{"compound": "GaAl6ScN8", "space_group": "P3m1", "system": "+3.6% axial strain in the [0001] direction", "method": "PBEsol", "median energy of the optical transitions [eV]": 7.554, "energy relative to the unstrained cell [meV/atom]": 12.87, "uniaxial stress, positive in tension [GPa]": 10.78}
{"compound": "AlLaSe2", "space_group": "Cm", "system": "at p = 6 GPa", "method": "GW (G₀W₀@r²SCAN)", "median energy of the optical transitions [eV]": 4.570}
{"compound": "LuAlB2O6", "space_group": "R-3", "system": "+1.6% biaxial strain in the (0001) plane", "method": "r²SCAN", "median energy of the optical transitions [eV]": 12.15, "energy relative to the unstrained cell [meV/atom]": 6.003, "mean in-plane stress, positive in tension [GPa]": 6.789}
{"compound": "Ga2MgTe4", "space_group": "Aem2", "method": "HLE16", "median energy of the optical transitions [eV]": 4.550}
{"compound": "AsF3 (arsenic(III) fluoride)", "space_group": "Ama2", "method": "r²SCAN+rVV10", "median energy of the optical transitions [eV]": 10.03}
{"compound": "AlGa3N2P2", "space_group": "Pm", "method": "PBEsol", "median energy of the optical transitions [eV]": 4.934}
{"compound": "Al2B6N5P3", "space_group": "P3m1", "system": "+1% axial strain in the [1-100] direction", "method": "r²SCAN", "median energy of the optical transitions [eV]": 7.688, "energy relative to the unstrained cell [meV/atom]": 0.984, "uniaxial stress, positive in tension [GPa]": 2.914}
{"compound": "PICl6", "space_group": "P-42_1m", "system": "at p = 8 GPa", "method": "r²SCAN+D4", "median energy of the optical transitions [eV]": 7.759}
{"compound": "HgPbSe2", "space_group": "Pmc2_1", "method": "HSE06+BSE", "median energy of the optical transitions [eV]": 3.694}
{"compound": "Y2SiCrO8", "space_group": "I-4", "method": "mTASK", "median energy of the optical transitions [eV]": 5.825}
{"compound": "AgSrBaSb", "space_group": "F-43m", "system": "in the BaSrAgBi lattice", "method": "HSE06", "median energy of the optical transitions [eV]": 1.271}
{"compound": "BaAgPO4", "space_group": "I-4", "method": "B3LYP", "median energy of the optical transitions [eV]": 13.02}
{"compound": "NaSeO4", "space_group": "P-1", "system": "on the lattice of NaSO4", "method": "PBEsol", "median energy of the optical transitions [eV]": 8.824}
{"compound": "SnTe (tin monotelluride)", "space_group": "P6_3/mmc", "system": "initially wurtzite", "method": "HSE06+BSE", "median energy of the optical transitions [eV]": 1.781}
{"compound": "zinc blende magnesium telluride", "system": "-4.5% axial strain in the [111] direction", "method": "HSE06+BSE", "median energy of the optical transitions [eV]": 4.493}
{"compound": "Na2Se5", "space_group": "C2/m", "method": "PBEsol", "median energy of the optical transitions [eV]": 1.974}
{"compound": "AlRbS2", "space_group": "Ama2", "method": "r²SCAN", "median energy of the optical transitions [eV]": 7.799, "energy relative to the Immm structure [meV/atom]": 3.65}
{"compound": "Al4SiO4", "space_group": "Cmc2_1", "method": "HSE06+BSE", "median energy of the optical transitions [eV]": 6.559}
{"compound": "SiSn", "space_group": "F-43m", "method": "PBEsol", "median energy of the optical transitions [eV]": 2.941, "energy relative to the P3m1 structure [meV/atom]": -7.69}
{"compound": "double perovskite strontium aluminum tantalate", "system": "+2% axial strain in the [110] direction", "method": "TASK", "median energy of the optical transitions [eV]": 11.10}
{"compound": "SnZnCdO4", "space_group": "P2/m", "method": "mBJ", "median energy of the optical transitions [eV]": 10.37}
{"compound": "chalcopyrite copper aluminum sulfide", "space_group": "I-42d", "system": "(110) in-plane biaxial strain of +2%", "method": "r²SCAN", "median energy of the optical transitions [eV]": 6.760, "energy relative to the unstrained cell [meV/atom]": 7.097, "mean in-plane stress, positive in tension [GPa]": 3.159}
{"compound": "MoLa2O6", "space_group": "I-42m", "method": "PBEsol", "median energy of the optical transitions [eV]": 7.608}
{"compound": "TaBaSbO6", "space_group": "P312", "method": "PBEsol", "median energy of the optical transitions [eV]": 8.564}